Computed values

| Compound | Symmetry | Case | Functional | Remark | Result |
|---|---|---|---|---|---|
| Al2Zn4Ca(101) surface | #139 | 8.2 Å thick layer | r2SCAN+D3(BJ)-ATM | - | calculated electronic band gap 0.00 eV |
| AuSnSbTe3 | P21/m | Bi substituting for Te (next to 3 Au, 1 Sb and 2 Sn), 1 in 12 | AM05 | doubtful: it includes the strain energy of another functional's geometry | substitution energy E_sub 0.45 eV |
| ZrSSe | Pmn21 | sheet, 1 layer | DFT-LDA | - | electron affinity (EA) 5.45 eV |
| Al3CoTa2 | #166 | titanium atom occupying a tantalum lattice site (Ti(Ta)), 1/8 substitution | HSE | - | substitution energy E_sub 0.12 eV |